Computed values

According to PBE+U, FeNiTlF6 (C2/c) has a net magnetization of 0.0 Bohr magnetons per atom.
According to DFT-r2SCAN, Heusler AlFe2V has a calculated minimum direct energy gap of 0.464 eV.
At the PBE+D3(BJ) level, ReMoNb2S8 (Pmm2) (-1.6% uniaxial strain along [100]) shows a length of lattice vector a of 3.153 Å, a unit-cell edge length b of 11.95 Å, a lattice constant c of 5.573 Å, a ρ of 5.728 g/cm3, an average nearest-neighbour interatomic distance of 2.405 Å and a minimum first-shell distance around Nb of 2.430 Å.
According to DFT-PBEsol, Cs2SnF6 (cesium hexafluorostannate) (Fm-3m) has a bulk modulus of 20 GPa.